Calculated properties

| Formula | Space group | Case | Method | Specific surface energy [J/m^2] |
|---|---|---|---|---|
| titanium chromium carbide Ti2Cr2C3 | R-3m | (0001) surface plane, no spin | r²SCAN | 2.43 |
| (201) intermetallic Fe13Co3 surface | P4/mmm | - | r²SCAN | 2.70 |
| (10-1) LiBaBS3 surface | P2_1/c | - | r²SCAN | 0.28 |
| (010) Zr3SbN surface | Cmcm | - | r²SCAN | 1.31 |
| (310) intermetallic LaAl12 surface | I4/mmm | - | r²SCAN | 0.99 |
| (10-10) Ba3Rh(CN)3 surface | P6_3/m | - | r²SCAN | 0.48 |
| Ga7MoSi8O28 | P1 | (11-1) surface | r²SCAN | 1.09 |
| vanadium dioxide(B) | C2/m | (010) surface plane | r2SCAN+U | 0.82 |
| Cd3In2Se6 | R3 | (11-23) surface | r2SCAN+rVV10 | 0.52 |
| (10-1) RhSe2Cl7 surface | P2_1/c | - | r2SCAN+rVV10 | 0.14 |
| CuSbS2 (copper antimony disulfide) | Pnma | (101) surface plane | r²SCAN | 0.31 |
| (10-1) Sn15CH64 surface | P1 | - | r2SCAN+rVV10 | 0.09 |